DFT results

crystal, space group, method, density of states within about 0.2 eV of the Fermi level [states/eV per atom]
TaCuNi, P63/mmc, HISS, 0.498